Calculated properties

Within PET-OMat-S (machine-learned potential), Nb5Mo3 (R32) is found to have a bulk modulus of 199 GPa.

monoclinic WMo3S8 (Cm, No. 8) was studied in r2SCAN+D3(BJ)-ATM, where its bulk modulus equals 55 GPa.

Within PET-MAD-S 1.6 (machine-learned potential), triclinic CaZnPt2F12 (P-1, No. 2) is found to have a bulk modulus of 31 GPa.

Experiment gives Li (Im-3m) a bulk modulus of 11.6 GPa (isothermal). cubic elemental lithium (Li) (Im-3m, No. 229) was studied in PET-OMat-S (machine-learned potential), where its bulk modulus equals 13 GPa.

Pt4Bi7Sb (R3) was studied in SevenNet-l3i5 (machine-learned potential), where its bulk modulus equals 87 GPa.

When TlSe (I4/mcm) is measured, the bulk modulus is 26.8 GPa (TlSe type (TlSe I), polycrystal, 298 K, high-pressure X-ray diffraction). tetragonal TlSe (I4/mcm) was studied in DFT-r2SCAN, where its bulk modulus equals 27 GPa.

trigonal In2BAsSb2 (P3m1, No. 156) was studied in PET-OMat-S (machine-learned potential), where its bulk modulus equals 48 GPa.

Within PET-OMAD-S (machine-learned potential), rhombohedral Au2In3Sn (R-3m, No. 166) (R-3m order with 50% unlike pairs) is found to have a bulk modulus of 67 GPa.